Computed values

| crystal | symmetry | functional | formation energy from the elements [eV atom⁻¹] |
|---|---|---|---|
| Ni2TaAl | P4/mmm | RPA@r²SCAN | -0.39 |